Computed values

| Crystal | Space group | System | Method | Remark | Result |
|---|---|---|---|---|---|
| monoclinic Zn₄V₂O₉ (zinc vanadium oxide) | P2₁ | Oᵢ, under the most favorable growth conditions for the defect | r2SCAN with HSE06 band edges | - | defect formation energy of the +2 charge state for E_F at the valence band edge 0.98 eV |
| triclinic RbHgHF₆ | P1̄ | - | DFT-r2SCAN | - | magnitude of the Hg quadrupole coupling constant 124 MHz; Hg NQR frequency ν_NQR (highest line) 62.9 MHz; H-site V_zz 0.63 ×10²¹ V/m²; H NQR frequency ν_NQR (highest line) 0.033 MHz |
| monoclinic AlKP₄O₁₂ | C2/m | at a temperature of 600 K | DFT-r2SCAN | - | median free path ℓ of the phonons that carry heat 1.5 nm; median relaxation time τ of the heat carriers 0.70 ps |
| triclinic ZnMn₃O₁₀ (zinc manganese oxide) | P1 | - | r2SCAN+U+rVV10 | - | 3d orbital population per Zn atom (occupied states) 9.9; barycentre of the filled part of the Zn 3d band referenced to the valence band edge E_v -4.89 eV; 3d orbital population per Mn atom (occupied states) 4.8; barycentre of the filled part of the Mn 3d band referenced to the valence band edge E_v -3.73 eV; 2p orbital population per O atom (occupied states) 4.6; barycentre of the filled part of the O 2p band referenced to the valence band edge E_v -3.21 eV |
| tetragonal Cr-Pd-Pt compound CrPdPt₂ | P4/mmm | - | DFT-r2SCAN | - | Cr-site V_zz 0.03 ×10²¹ V/m²; Pt-site V_zz -6.26 ×10²¹ V/m² |
| tetragonal MgFeNi₂C (magnesium iron nickel carbide) | P4/mmm | - | DFT-r2SCAN | - | universal anisotropic index 0.41 |
| cubic Al₂Ca₃Ge₃O₁₂ | Ia3̄d | at a temperature of 300 K | DFT-r2SCAN | - | frequency ω at which the normalized cumulative κ_L reaches 50% 62 cm^-1; frequency ω at which the normalized cumulative κ_L reaches 90% 144 cm^-1 |
| tetragonal Ba₅Si₂Sb | I4/mcm | - | DFT-r2SCAN | - | 5p orbital population per Ba atom (occupied states) 6.0; occupied Ba 5p band center relative to the Fermi level -14.36 eV; 3p orbital population per Si atom (occupied states) 4.0; occupied Si 3p band center relative to the Fermi level -1.53 eV; 5s orbital population per Sb atom (occupied states) 1.8; occupied Sb 5s band center relative to the Fermi level -8.91 eV |
| tetragonal U₂N₂Te | I4/mmm | - | DFT-r2SCAN | - | plasma frequency 0.90 eV; Fermi-surface rms average of v_F 1.27 ×10⁵ m/s; λ × ρ_0 87.6 ×10⁻¹⁶ Ω m²; ħω_p,min 0.59 eV; highest plasma frequency ω_p in any direction 1.02 eV; resistivity scaling figure of merit ρλ for the best axis 70.5 ×10⁻¹⁶ Ω m² |
| orthorhombic Zr-Fe-Ga compound ZrFe₅Ga₇ | Imm2 | - | r2SCAN with spin–orbit coupling | - | orbital contribution to the Zr magnetic moment with spins oriented along the c axis -0.013 μB; local orbital moment on Zr for spin quantisation along the a axis -0.016 μB |
| MgAl2SiN4 | I-42m | Gd on Mg's site | r2SCAN with HSE06 band edges | further charges may be stable; 4f levels left out | donor level (+/0) above E_v 4.40 eV; donor level (+/0) below E_c 0.08 eV |
| tetragonal Y-Ti-Ta-Ir compound YTiTaIr₂ | I4̄m2 | - | DFT-r2SCAN | - | E_above_hull 12 meV atom⁻¹ |